compound  space group  theory  result
K2MnCl2F2  I4/mmm  r2SCAN+U  potassium 3p occupation number per atom 6.0; occupied K 3p band centre relative to the VBM -11.91 eV; manganese 3d occupation number per atom 5.2; occupied Mn 3d band centre relative to the VBM -2.02 eV; chlorine 3p occupation number per atom 5.7; occupied Cl 3p band centre relative to the VBM -1.88 eV
RhSr2BaO6  P21/c, No. 14  r2SCAN  barium 5p occupation number per atom 5.8; occupied Ba 5p band centre relative to the VBM -10.81 eV; rhodium 4d occupation number per atom 6.4; occupied Rh 4d band centre relative to the VBM -4.69 eV; oxygen 2p occupation number per atom 5.1; occupied O 2p band centre relative to the VBM -1.81 eV
SnGa2Sr5  I4/mcm, No. 140  r2SCAN  tin 5p occupation number per atom 4.3; centre of gravity of the occupied Sn 5p states with respect to the Fermi energy -1.32 eV
TaInBaO5  C2/c, No. 15  r2SCAN  barium 5p occupation number per atom 5.9; occupied Ba 5p band centre relative to the VBM -10.25 eV; indium 5s occupation number per atom 0.5; occupied In 5s band centre relative to the VBM -4.92 eV; indium 5p occupation number per atom 0.8; occupied In 5p band centre relative to the VBM -2.93 eV
PtRhGe2  Pmn21, No. 31  r2SCAN  rhodium 4d occupation number per atom 8.4; centre of gravity of the occupied Rh 4d states with respect to the Fermi energy -2.95 eV; platinum 5d occupation number per atom 8.9; centre of gravity of the occupied Pt 5d states with respect to the Fermi energy -4.31 eV; germanium 4s occupation number per atom 1.4; centre of gravity of the occupied Ge 4s states with respect to the Fermi energy -9.31 eV
Ga3Mg5  I4/mcm, No. 140  r2SCAN  gallium 4s occupation number per atom 1.6; centre of gravity of the occupied Ga 4s states with respect to the Fermi energy -6.25 eV; gallium 4p occupation number per atom 3.3; centre of gravity of the occupied Ga 4p states with respect to the Fermi energy -2.56 eV
BiMgIn2O6  R3  r2SCAN  bismuth 6s occupation number per atom 1.5; occupied Bi 6s band centre relative to the VBM -8.96 eV; bismuth 6p occupation number per atom 1.2; occupied Bi 6p band centre relative to the VBM -4.62 eV; indium 5s occupation number per atom 0.6; occupied In 5s band centre relative to the VBM -5.82 eV
Sn3AuIr4La2  P-4m2, No. 115  r2SCAN  lanthanum 5d occupation number per atom 2.0; centre of gravity of the occupied La 5d states with respect to the Fermi energy -2.68 eV; lanthanum 4f occupation number per atom 0.2; centre of gravity of the occupied La 4f states with respect to the Fermi energy -1.75 eV; iridium 5d occupation number per atom 8.2; centre of gravity of the occupied Ir 5d states with respect to the Fermi energy -2.46 eV
EuK2Si4O10  P-1, No. 2  r2SCAN  potassium 3p occupation number per atom 6.0; occupied K 3p band centre relative to the VBM -16.10 eV; europium 5d occupation number per atom 0.8; occupied Eu 5d band centre relative to the VBM -6.60 eV; europium 4f occupation number per atom 6.9; occupied Eu 4f band centre relative to the VBM -0.16 eV
PuH2CP2O6  C2/m, No. 12  r2SCAN+U  carbon 2p occupation number per atom 3.6; occupied C 2p band centre relative to the VBM -4.06 eV; phosphorus 3p occupation number per atom 1.2; occupied P 3p band centre relative to the VBM -5.03 eV; oxygen 2p occupation number per atom 4.9; occupied O 2p band centre relative to the VBM -2.69 eV
Au2Pd15La2  R-3m, No. 166  r2SCAN  gold 5d occupation number per atom 9.7; centre of gravity of the occupied Au 5d states with respect to the Fermi energy -4.08 eV
Ag6Pd6Ba  Immm, No. 71  r2SCAN  barium 5p occupation number per atom 6.0; centre of gravity of the occupied Ba 5p states with respect to the Fermi energy -13.21 eV; palladium 4d occupation number per atom 9.5; centre of gravity of the occupied Pd 4d states with respect to the Fermi energy -2.28 eV; silver 4d occupation number per atom 9.9; centre of gravity of the occupied Ag 4d states with respect to the Fermi energy -4.45 eV
AgCsS  Cmcm, No. 63  r2SCAN+rVV10  cesium 5p occupation number per atom 6.0; occupied Cs 5p band centre relative to the VBM -8.33 eV; silver 4d occupation number per atom 9.7; occupied Ag 4d band centre relative to the VBM -3.66 eV; sulfur 3p occupation number per atom 5.1; occupied S 3p band centre relative to the VBM -1.78 eV
TaNiRhPt  I-4m2  r2SCAN  platinum 5d occupation number per atom 8.8; centre of gravity of the occupied Pt 5d states with respect to the Fermi energy -4.17 eV
Rb2UCl5F  Cm  r2SCAN+U  chlorine 3p occupation number per atom 5.4; occupied Cl 3p band centre relative to the VBM -2.62 eV; fluorine 2p occupation number per atom 5.4; occupied F 2p band centre relative to the VBM -5.01 eV
Sn2Ni4YCa  P-6m2, No. 187  r2SCAN  tin 5p occupation number per atom 3.3; centre of gravity of the occupied Sn 5p states with respect to the Fermi energy -3.22 eV